Q: What does DFT-r2SCAN give for La4IrCu2Si3HI (#156)?
A: The mean surface energy of the equilibrium morphology is 0.57 J/m², the fraction of the Wulff shape covered by the predominant {hkl} family is 61 %, the flatness of the minimum-surface-energy crystal shape is 3.42, the Wulff shape elongation is 1, the equilibrium morphology sphericity is 0.72 and the formation energy of a 5 nm nanoparticle is -0.749 eV per atom.

Q: What does DFT-r2SCAN give for SrIrO4 (Pnma)?
A: The mean surface energy of the equilibrium morphology is 0.59 J/m², the fraction of the Wulff shape covered by the predominant {hkl} family is 41 %, the flatness of the minimum-surface-energy crystal shape is 1.2, the Wulff shape elongation is 1.14, the equilibrium morphology sphericity is 0.91 and the formation energy of a 5 nm nanoparticle is -1.510 eV per atom.

Task: estimate the DFT-r2SCAN result for Zr3InC2 (#194).
Answer: mean surface energy of the equilibrium morphology 1.92 J/m², fraction of the Wulff shape covered by the predominant {hkl} family 38 %, flatness of the minimum-surface-energy crystal shape 1.01, Wulff shape elongation 1, equilibrium morphology sphericity 0.91 and formation energy of a 5 nm nanoparticle -0.654 eV per atom

Task: estimate the r2SCAN+rVV10 result for eulytite-type BGO (face: (2 1 1)).
Answer: mean surface energy of the equilibrium morphology 0.94 J/m², flatness of the minimum-surface-energy crystal shape 1, Wulff shape elongation 1, equilibrium morphology sphericity 0.91, formation energy of a 5 nm nanoparticle -1.535 eV per atom and relative area of the {211} form in the equilibrium morphology 0.0 %

Task: estimate the r2SCAN+rVV10 result for BaTa2S4 (#57) (remark: with most of the surface rearranged).
Answer: mean surface energy of the equilibrium morphology 1.01 J/m², fraction of the Wulff shape covered by the predominant {hkl} family 26 %, flatness of the minimum-surface-energy crystal shape 1.12, Wulff shape elongation 1.03, equilibrium morphology sphericity 0.95 and formation energy of a 5 nm nanoparticle -1.462 eV per atom

Task: estimate the DFT-r2SCAN result for KTaO3 (Pm-3m) (remark: with most of the surface rearranged).
Answer: mean surface energy of the equilibrium morphology 1.06 J/m², fraction of the Wulff shape covered by the predominant {hkl} family 71 %, flatness of the minimum-surface-energy crystal shape 1, Wulff shape elongation 1, equilibrium morphology sphericity 0.96 and formation energy of a 5 nm nanoparticle -2.823 eV per atom

Q: What does r2SCAN+rVV10 give for Ba2RuH6 (#225)?
A: The mean surface energy of the equilibrium morphology is 0.55 J/m², the fraction of the Wulff shape covered by the predominant {hkl} family is 100 %, the flatness of the minimum-surface-energy crystal shape is 1, the Wulff shape elongation is 1, the equilibrium morphology sphericity is 0.85 and the formation energy of a 5 nm nanoparticle is -0.607 eV per atom.

Task: estimate the DFT-r2SCAN result for NaLiSrRuSi (P4/nmm) (face: (0 0 1)).
Answer: mean surface energy of the equilibrium morphology 0.47 J/m², fraction of the Wulff shape covered by the predominant {hkl} family 54 %, flatness of the minimum-surface-energy crystal shape 2.79, Wulff shape elongation 1, equilibrium morphology sphericity 0.78 and formation energy of a 5 nm nanoparticle -0.219 eV per atom

Task: estimate the DFT-r2SCAN result for Li6Ca2PbO6 (#148).
Answer: mean surface energy of the equilibrium morphology 0.49 J/m², fraction of the Wulff shape covered by the predominant {hkl} family 95 %, flatness of the minimum-surface-energy crystal shape 1, Wulff shape elongation 1.23, equilibrium morphology sphericity 0.82 and formation energy of a 5 nm nanoparticle -2.086 eV per atom

Task: estimate the DFT-r2SCAN result for BiAsO3 (#18).
Answer: mean surface energy of the equilibrium morphology 0.19 J/m², flatness of the minimum-surface-energy crystal shape 1.25, Wulff shape elongation 2.56, equilibrium morphology sphericity 0.79 and formation energy of a 5 nm nanoparticle -1.223 eV per atom

Q: What does DFT-r2SCAN give for Y2Pd (Pnma)?
A: The mean surface energy of the equilibrium morphology is 1.13 J/m², the fraction of the Wulff shape covered by the predominant {hkl} family is 26 %, the flatness of the minimum-surface-energy crystal shape is 1.02, the Wulff shape elongation is 1.04, the equilibrium morphology sphericity is 0.96 and the formation energy of a 5 nm nanoparticle is -0.398 eV per atom.

Q: What does DFT-r2SCAN give for Zr3TaC4 (#221)?
A: The mean surface energy of the equilibrium morphology is 1.64 J/m², the fraction of the Wulff shape covered by the predominant {hkl} family is 100 %, the flatness of the minimum-surface-energy crystal shape is 1, the Wulff shape elongation is 1, the equilibrium morphology sphericity is 0.81 and the formation energy of a 5 nm nanoparticle is -0.744 eV per atom.

Task: estimate the r2SCAN+rVV10 result for Li4RuH6 (#128) (face: (0 0 1)).
Answer: mean surface energy of the equilibrium morphology 0.71 J/m², fraction of the Wulff shape covered by the predominant {hkl} family 68 %, flatness of the minimum-surface-energy crystal shape 1, Wulff shape elongation 1, equilibrium morphology sphericity 0.91 and formation energy of a 5 nm nanoparticle -0.423 eV per atom

Task: estimate the DFT-r2SCAN result for Nb6HgAl (#129).
Answer: mean surface energy of the equilibrium morphology 0.82 J/m², fraction of the Wulff shape covered by the predominant {hkl} family 73 %, flatness of the minimum-surface-energy crystal shape 4.85, Wulff shape elongation 1, equilibrium morphology sphericity 0.61 and formation energy of a 5 nm nanoparticle 0.100 eV per atom

Task: estimate the DFT-r2SCAN result for CsTa2O5F (#33) (remark: with most of the surface rearranged).
Answer: mean surface energy of the equilibrium morphology 0.97 J/m²

Task: estimate the DFT-r2SCAN result for MnTi2O5 (#63).
Answer: mean surface energy of the equilibrium morphology 0.82 J/m², fraction of the Wulff shape covered by the predominant {hkl} family 49 %, flatness of the minimum-surface-energy crystal shape 1.09, Wulff shape elongation 1.09, equilibrium morphology sphericity 0.86 and formation energy of a 5 nm nanoparticle -2.917 eV per atom